DFT results

formula  system  method  remark  result
amorphous HfO2 with 6.7×10¹⁴ OH/cm²  reaction Hf(NMe2)4 → HfC8H24N4(H)* (in which the surface's O-H bond parts, with what it took from the surface in brackets; Hf(NMe2)4 = tetrakis(dimethylamido)hafnium) at a full inhibitor layer of methanethiol (bound by MeSH + OH* → CH3S* + H2O; 3.3 per nm²), at a gas pressure of 10 Pa, in a 1.19 nm² simulation cell  transition-state theory on HSE06-D3(BJ)//r2SCAN+rVV10  not checked against measurements; from a constrained structure, not a true saddle; one patch of a glass that a learned potential made; the product can fall back, so it assumes a further step that takes 1 s; with estimated vibrations  log10 of the net rate per site in s⁻¹ at 150 °C, ignoring competing reactions -1.2; log10 of the net rate per site in s⁻¹ at 250 °C, ignoring competing reactions -5.0; log10 of the net rate per site in s⁻¹ at 350 °C, ignoring competing reactions -7.5
hydroxylated m-ZrO2(-111) surface (4.5 bridging OH/nm²)  reaction C4H12NOSi* + H* → C4H13NOSi at a full inhibitor layer of bis(dimethylamino)dimethylsilane (bound by SiMe2(NMe2)2 + H* → SiC4H12N* + C2H7N; 2.3 per nm²), A = 1.33 nm² per cell  transition-state theory on ωB97M-V//r2SCAN+rVV10  r2SCAN+rVV10 missed its lab check on layers' densities and losses  log10 of the net rate per site in s⁻¹ at 150 °C, ignoring competing reactions -10.6; log10 of the net rate per site in s⁻¹ at 250 °C, ignoring competing reactions -4.6; log10 of the net rate per site in s⁻¹ at 350 °C, ignoring competing reactions -0.6; log10 of the net rate per site in s⁻¹ at 450 °C, ignoring competing reactions 2.3
amorphous Al2O3 with 7.2 OH per nm²  reaction [C2H5S]* + MoO2Cl2 → Cl* + [C2H5S]MoO2Cl at a full inhibitor layer of ethanethiol (bound by EtSH + OH* → C2H5S* + H2O; 4.5 per nm²), less one molecule per cell,, 1.11 nm² cell, gas at 10 Pa  transition-state theory on optB88-vdW//r2SCAN+rVV10  not checked against measurements; one patch of a glass that a learned potential made; the slab has a lower form; with estimated vibrations  log10 of the net rate per site in s⁻¹ at 250 °C, ignoring competing reactions 3.2; log10 of the net rate per site in s⁻¹ at 400 °C, ignoring competing reactions 2.1; log10 of the net rate per site in s⁻¹ at 550 °C, ignoring competing reactions 1.4
clean (100) surface of TiN  reaction [C5H7O2]* + Ru(EtCp)2 → EtCp* + [C5H7O2]Ru(EtCp)* (Ru(EtCp)2 = bis(ethylcyclopentadienyl)ruthenium) at a full inhibitor layer of acetylacetone (enol) (bound by Hacac → C5H7O2* + ½ H2; 3.4 per nm²), less one molecule per cell,, at a gas pressure of 10 Pa, in a 1.78 nm² simulation cell  transition-state theory on rev-vdW-DF2//r2SCAN+rVV10  not checked against measurements; a structure isn't fully relaxed; from a constrained structure, not a true saddle; its electronic state is in doubt; the final products' energy is unknown; with estimated vibrations  log10 of the net rate per site in s⁻¹ at 150 °C, ignoring competing reactions -52.1; log10 of the net rate per site in s⁻¹ at 250 °C, ignoring competing reactions -42.3; log10 of the net rate per site in s⁻¹ at 350 °C, ignoring competing reactions -35.6
SiOCH, modeled as methylated amorphous SiO2 with 2.8 Si-CH3 and 1.4 OH per nm²  reaction O-H* + Hf(NMe2)4 → O-Hf(NMe2)3* + HNMe2 (Hf(NMe2)4 = tetrakis(dimethylamido)hafnium) at a full inhibitor layer of butylphosphonic acid (bound by BuPO3H2 + OH* → PC4H10O3* + H2O; 0.7 per nm²), at a gas pressure of 10 Pa, in a 1.45 nm² simulation cell  transition-state theory on r2SCAN+rVV10  not checked against measurements; from a constrained structure, not a true saddle; one patch of a glass that a learned potential made; the slab may have a lower form; the top may be a constrained point on the way into the layer; with estimated vibrations  log10 of the net rate per site in s⁻¹ at 150 °C, ignoring competing reactions -2.6; log10 of the net rate per site in s⁻¹ at 250 °C, ignoring competing reactions -3.1; log10 of the net rate per site in s⁻¹ at 350 °C, ignoring competing reactions -3.5
amorphous Si3N4 with 4.3 NH2 and 4.3 NH per nm²  reaction C5HF6O2* + H* → Hhfac at a full inhibitor layer of hexafluoroacetylacetone (enol) (bound by Hhfac + NH2* → C5HO2F6* + NH3; 1.7 per nm²), 1.16 nm² cell  transition-state theory on ωB97M-V//r2SCAN+rVV10  r2SCAN+rVV10 missed its lab check on layers' densities and losses; its edge-sharing tetrahedra may be unusually reactive; one patch of a glass that a learned potential made; the slab has a lower form  log10 of the net rate per site in s⁻¹ at 150 °C, ignoring competing reactions -33.4; log10 of the net rate per site in s⁻¹ at 250 °C, ignoring competing reactions -24.4; log10 of the net rate per site in s⁻¹ at 350 °C, ignoring competing reactions -18.4; log10 of the net rate per site in s⁻¹ at 450 °C, ignoring competing reactions -14.0
Mo (110), bare  reaction [C2H5S]* + Mo(CO)6 → [C2H5S]Mo(CO)5* + CO at a full inhibitor layer of ethanethiol (bound by EtSH → C2H5S* + ½ H2; 5.9 per nm²), less one molecule per cell,, at a gas pressure of 10 Pa, in a 1.54 nm² simulation cell  transition-state theory on rev-vdW-DF2//r2SCAN+rVV10  not checked against measurements; from a constrained structure, not a true saddle; the separated products may be too high; with estimated vibrations  log10 of the net rate per site in s⁻¹ at 150 °C, ignoring competing reactions -14.4; log10 of the net rate per site in s⁻¹ at 250 °C, ignoring competing reactions -12.1; log10 of the net rate per site in s⁻¹ at 350 °C, ignoring competing reactions -10.4
amorphous Si2N2O (1.7 NH2/nm², 3.4 OH/nm², 3.4 NH/nm²)  reaction Mo(CO)6 → Mo(CO)5* + CO, at a gas pressure of 10 Pa, in a 1.18 nm² simulation cell  transition-state theory on rev-vdW-DF2//r2SCAN+rVV10  this method missed its lab check on sticking probabilities; its edge-sharing tetrahedra may be unusually reactive; one patch of a glass that a learned potential made; the slab has a lower form  log10 of the net rate per site in s⁻¹ at 150 °C, ignoring competing reactions -9.1; log10 of the net rate per site in s⁻¹ at 250 °C, ignoring competing reactions -7.4; log10 of the net rate per site in s⁻¹ at 350 °C, ignoring competing reactions -6.1; log10 of the net rate per site in s⁻¹ at 450 °C, ignoring competing reactions -5.2